DFT results

## iridium (Ir) (space group Fm-3m), under (111)[11-2] shear, all other stress components relaxed
r²SCAN results
remark: past the first instability in r2SCAN
bond length d of the most stretched Ir–Ir pair at a shear strain of 12.2%: 2.896 Å
bond length d of the most stretched Ir–Ir pair at a shear strain of 14%: 2.927 Å
bond length d of the most stretched Ir–Ir pair at a shear strain of 15%: 2.946 Å
bond length d of the most stretched Ir–Ir pair at a shear strain of 17.5%: 2.993 Å